DFT results

(010)-oriented Sc₂HfSe₄ surface in Cmmm, #65; GGA-PBEsol; surface energy per unit area 0.48 J/m²
(112)-oriented Rh₆AuIn₅ surface in Cmmm, #65; r²SCAN; surface energy per unit area 1.61 J/m²
Lu₂GeO₅ in C2/c, #15; r²SCAN+rVV10; E_form -3.19 eV atom⁻¹
lime (CaO); r²SCAN+U; E_form -3.29 eV atom⁻¹; vs measured: formation enthalpy -635.5 kJ/mol (NaCl type)
ZrFe₄Al in F4̄3m, #216; r²SCAN; mean energy for a set of vacant lattice sites 2.09 eV
ZnNiGeO₄ in P4₁22, #91; r²SCAN+U; ρ 6.09 g/cc; formation energy ΔEcp relative to the most competing phases 48 meV atom⁻¹
(110)-oriented Al₂SiTe surface in I4̄2d, #122; the study of adsorption in HSE06 (starting from r²SCAN+rVV10's structures); H adsorption energy (HSE06) -0.13 eV
Mg₄Ag₃Sn in R3̄m, #166; r²SCAN; bulk modulus K 62 GPa
Hf₂ON₂ in P1, #1, Na interstitial (Naᵢ); r²SCAN, against HSE06's band edges; depth of the donor charge transition level from the CBM 0.28 eV; acceptor energy level EA measured from the top of the valence band 2.80 eV; depth of the defect's deepest level from the nearer band edge 0.28 eV
stannite Cu₂HgGeTe₄; HSE06; calculated direct gap Eg^dir 0.42 eV; calculated band gap with SOC 0.18 eV; ρ 6.56 g/cc; formation energy ΔEcp relative to the most competing phases -13 meV atom⁻¹; vs measured: density 6.743 g/cm³ (tetragonal, calculated from X-ray cell)
(100)-oriented K₆BaBr₈ surface in Fm3̄m, #225; HSE06, as a correction to r²SCAN+rVV10; ionization energy I from DFT-HSE06 6.99 eV; HSE06 electron affinity 1.23 eV
GeTe₂ in P2₁/c, #14; r²SCAN+rVV10; bulk modulus K 12 GPa